Compound, Space group, Theory, Result
Pt₇CoGe₂, "Cm, #8", SevenNet-0 (machine-learned potential), shear modulus (Hill average) 27.39 GPa; Young's modulus (Hill average) 77.21 GPa; Poisson's ratio (Hill average) 0.409; longitudinal speed of sound in a polycrystal 3.334 km/s; transverse speed of sound in a polycrystal 1.306 km/s; elastic Debye temperature 174.1 K
BaPdO3, R-3, PBEsol, shear modulus (Hill average) 23.23 GPa; Young's modulus (Hill average) 64.85 GPa; elastic constant C11 151.0 GPa; elastic constant C12 117.8 GPa; elastic constant C13 76.03 GPa
CaSc3, P-6m2, PET-OMAD-S (machine-learned potential), shear modulus (Hill average) 20.60 GPa; Young's modulus (Hill average) 52.53 GPa; elastic constant C11 71.74 GPa; elastic constant C12 26.66 GPa; elastic constant C13 19.77 GPa; elastic constant C33 74.61 GPa
ZrFe₄Si₃, "P4/mmm, #123", HISS, shear modulus (Hill average) 171.8 GPa; Young's modulus (Hill average) 425.9 GPa; elastic constant C11 498.0 GPa; elastic constant C12 170.7 GPa; elastic constant C13 145.9 GPa; elastic constant C33 531.3 GPa
NiZn₂Si, "P6₃/mmc, #194", MACE-MPA-0 (machine-learned potential), shear modulus (Hill average) 51.63 GPa; Young's modulus (Hill average) 137.0 GPa; elastic constant C11 223.6 GPa; elastic constant C12 124.6 GPa; elastic constant C13 74.06 GPa; elastic constant C33 203.1 GPa
MoRe₂TaP₄, "P3m1, #156", PET-OMAD-S (machine-learned potential), shear modulus (Hill average) 88.96 GPa; Young's modulus (Hill average) 236.9 GPa; elastic constant C11 279.4 GPa; elastic constant C12 181.1 GPa; elastic constant C13 201.9 GPa; elastic constant C33 442.4 GPa
CdHgZnS3, Imm2, PET-OMAD-S (machine-learned potential), shear modulus (Hill average) 20.51 GPa; Young's modulus (Hill average) 55.62 GPa; Poisson's ratio (Hill average) 0.356; longitudinal speed of sound in a polycrystal 4.002 km/s; transverse speed of sound in a polycrystal 1.892 km/s; elastic Debye temperature 223.1 K
Li₃AsSe₄, "P4̄3m, #215", PBEsol, shear modulus (Hill average) 9.10 GPa; Young's modulus (Hill average) 24.52 GPa; elastic constant C11 35.74 GPa; elastic constant C12 22.15 GPa; elastic constant C44 11.08 GPa; Poisson's ratio (Hill average) 0.347
InZnAgBa, "R3m, #160", PET-OMAD-S (machine-learned potential), shear modulus (Hill average) 17.08 GPa; Young's modulus (Hill average) 44.73 GPa; elastic constant C11 79.71 GPa; elastic constant C12 34.00 GPa; elastic constant C13 21.09 GPa; elastic constant C33 52.69 GPa
In₃ScO₆, "P6̄m2, #187", SevenNet-l3i5 (machine-learned potential), shear modulus (Hill average) 51.56 GPa; Young's modulus (Hill average) 138.2 GPa; elastic constant C11 227.2 GPa; elastic constant C12 149.7 GPa; elastic constant C13 86.24 GPa; elastic constant C33 208.5 GPa
NaSrBa₂, "P4mm, #99", PET-MAD-S 1.6 (machine-learned potential), shear modulus (Hill average) 6.19 GPa; Young's modulus (Hill average) 14.90 GPa; elastic constant C11 16.49 GPa; elastic constant C12 2.73 GPa; elastic constant C13 6.10 GPa; elastic constant C33 12.53 GPa
BiSb₃Se₆, "Pm, #6", PET-OMAD-S+D3(BJ) (machine-learned potential), shear modulus (Hill average) 23.86 GPa; Young's modulus (Hill average) 61.53 GPa; Poisson's ratio (Hill average) 0.290